{"compound": "MgSc3Pd12", "space_group": "P4/mmm", "system": "neutral Pd vacancy (site 4 of 5), 32-atom cell", "method": "r2SCAN meta-GGA", "density of states within about 0.4 eV of the Fermi energy [states/eV per atom]": 0.666}
{"compound": "Ni3Sn-type InTi3", "system": "Bi_In defect, 1 in 6", "method": "r2SCAN meta-GGA", "density of states within about 0.4 eV of the Fermi energy [states/eV per atom]": 1.081}
{"compound": "InTi4SbN2", "space_group": "P-6m2", "system": "V_In⁰ defect, 32-atom cell", "method": "DFT-LDA", "density of states within about 0.4 eV of the Fermi energy [states/eV per atom]": 0.628}
{"compound": "GaZnAuTi", "space_group": "P-1", "method": "r2SCAN meta-GGA", "density of states within about 0.4 eV of the Fermi energy [states/eV per atom]": 0.548, "arithmetic mean of the Voigt and Reuss shear moduli [GPa]": 59.75, "Hill-averaged Young's modulus [GPa]": 155.8, "νH": 0.304, "vL (polycrystal) [km s⁻¹]": 4.582, "transverse acoustic velocity vT in polycrystalline form [km s⁻¹]": 2.433}
{"compound": "Mg3Pd2AuGa3", "space_group": "P-62m", "system": "In substituting for Mg, 1 in 9", "method": "WC", "remark": "doubtful", "density of states within about 0.4 eV of the Fermi energy [states/eV per atom]": 0.293}
{"compound": "ZnY6Te3S2", "space_group": "C2/m", "system": "Te_i⁰ defect, 36-atom cell", "method": "r2SCAN meta-GGA", "remark": "doubtful: a label or description may not fit the structure that was computed", "density of states within about 0.4 eV of the Fermi energy [states/eV per atom]": 0.427}
{"compound": "Sn3In5", "space_group": "P4/mmm", "system": "V_In⁰ defect (site 3 of 3), 32-atom cell", "method": "r2SCAN+D3(BJ)", "remark": "doubtful", "density of states within about 0.4 eV of the Fermi energy [states/eV per atom]": 0.453}
{"compound": "Zn4Sc2MgCa", "space_group": "R-3m", "method": "DFT (PBEsol)", "density of states within about 0.4 eV of the Fermi energy [states/eV per atom]": 0.547}
{"compound": "W2NbS3Se3", "space_group": "Cm", "method": "vdW-DF", "density of states within about 0.4 eV of the Fermi energy [states/eV per atom]": 0.337}
{"compound": "MoPt2-type Pt2W", "system": "Zn_Pt defect, 1 in 18", "method": "AM05", "density of states within about 0.4 eV of the Fermi energy [states/eV per atom]": 0.513}
{"compound": "HfTi6SiC4", "space_group": "P-6m2", "system": "neutral Ti vacancy (site 3 of 3), 48-atom cell", "method": "SG4", "density of states within about 0.4 eV of the Fermi energy [states/eV per atom]": 0.466}
{"compound": "ZnAuTi4", "space_group": "P4/mmm", "system": "W_Ti defect (next to 8 Ti and 4 Zn), 1 in 16", "method": "HSE06 hybrid DFT", "density of states within about 0.4 eV of the Fermi energy [states/eV per atom]": 0.512}
{"compound": "WNbTi8N10", "space_group": "Cmmm", "method": "DFT (PBEsol)", "density of states within about 0.4 eV of the Fermi energy [states/eV per atom]": 0.436}
{"compound": "PdSn6Bi2", "space_group": "P31m", "system": "Pb substituting for Bi, 1 in 6", "method": "r2SCAN-L", "density of states within about 0.4 eV of the Fermi energy [states/eV per atom]": 0.442}
{"compound": "RuCo2PtAl4", "space_group": "P4/mmm", "method": "HSE06 hybrid DFT", "density of states within about 0.4 eV of the Fermi energy [states/eV per atom]": 0.222}
{"compound": "AlSbSe4", "space_group": "C2/m", "method": "TASK", "density of states within about 0.4 eV of the Fermi energy [states/eV per atom]": 0.381}
{"compound": "AlCo4Ti3", "space_group": "P4/mmm", "system": "Ga_Al defect, 1 in 4", "method": "r2SCAN meta-GGA", "density of states within about 0.4 eV of the Fermi energy [states/eV per atom]": 0.397, "spin polarisation of the electronic states near the Fermi level [%]": 81.66, "net spin magnetisation per cell [Bohr magnetons]": 11.79, "largest on-site spin moment [Bohr magnetons]": 1.201}
{"compound": "SnTi3", "space_group": "Pm-3m", "system": "In_Sn defect, 1 in 8", "method": "vdW-DF2", "density of states within about 0.4 eV of the Fermi energy [states/eV per atom]": 1.636}
{"compound": "Mo9W11HfC21", "space_group": "P31m", "method": "HSEsol", "density of states within about 0.4 eV of the Fermi energy [states/eV per atom]": 0.177}
{"compound": "AlNiIrY2", "space_group": "Imm2", "system": "V_Y⁰ defect, 30-atom cell", "method": "HISS", "density of states within about 0.4 eV of the Fermi energy [states/eV per atom]": 0.466}
{"compound": "Al2IrRu3Ti2", "space_group": "P4/mmm", "system": "Ru_Ti⁰ defect, 32-atom cell", "method": "r2SCAN meta-GGA", "density of states within about 0.4 eV of the Fermi energy [states/eV per atom]": 0.355}
{"compound": "Au3F8", "space_group": "P21/c", "system": "O_F defect (site 1 of 4), 6.25% O", "method": "OFR2", "density of states within about 0.4 eV of the Fermi energy [states/eV per atom]": 0.265}
{"compound": "SnCrCuSe4", "space_group": "Imma", "method": "GAM", "density of states within about 0.4 eV of the Fermi energy [states/eV per atom]": 0.273, "spin polarisation of the electronic states near the Fermi level [%]": 28.46, "largest on-site spin moment [Bohr magnetons]": 3.415}
{"compound": "CuPd3O6", "space_group": "R3", "system": "V_Cu⁰ defect, 40-atom cell", "method": "r2SCAN meta-GGA", "density of states within about 0.4 eV of the Fermi energy [states/eV per atom]": 0.477}
{"compound": "L12 MnNi3", "space_group": "Pm-3m", "system": "Co substituting for Ni, 1 in 24", "method": "r2SCAN meta-GGA", "density of states within about 0.4 eV of the Fermi energy [states/eV per atom]": 0.693, "spin polarisation of the electronic states near the Fermi level [%]": -19.58, "net spin magnetisation per cell [Bohr magnetons]": 44.02, "largest on-site spin moment [Bohr magnetons]": 3.559}
{"compound": "ZrIrCuAl", "space_group": "F-43m", "system": "neutral Ir vacancy, 32-atom cell", "method": "DFT (PBEsol)", "density of states within about 0.4 eV of the Fermi energy [states/eV per atom]": 0.585}
{"compound": "TaHfS2Te2", "space_group": "P3m1", "system": "Br_Te defect (next to 3 Ta), 12.5% Br", "method": "rev-vdW-DF2", "density of states within about 0.4 eV of the Fermi energy [states/eV per atom]": 0.460}
{"compound": "SnCuCa", "space_group": "P31m", "system": "Ca_i⁰ defect, 27-atom cell", "method": "r2SCAN meta-GGA", "density of states within about 0.4 eV of the Fermi energy [states/eV per atom]": 0.416}
{"compound": "Bi5La3Mg", "space_group": "P63/mcm", "system": "Cu_Mg defect, 1 in 4", "method": "DFT (PBEsol)", "density of states within about 0.4 eV of the Fermi energy [states/eV per atom]": 0.580}
{"compound": "Al5ZnS8", "space_group": "I-4m2", "system": "V_Al⁰ defect (4-fold site), 28-atom cell", "method": "HSE06 hybrid DFT", "density of states within about 0.4 eV of the Fermi energy [states/eV per atom]": 0.158}
{"compound": "L12 Rh3V", "system": "Ag_Rh defect, 1 in 24", "method": "HSE06 hybrid DFT", "density of states within about 0.4 eV of the Fermi energy [states/eV per atom]": 0.462}
{"compound": "Ni2FeMn", "space_group": "P4/mmm", "method": "r2SCAN+rVV10", "density of states within about 0.4 eV of the Fermi energy [states/eV per atom]": 0.673, "largest on-site spin moment [Bohr magnetons]": 3.565}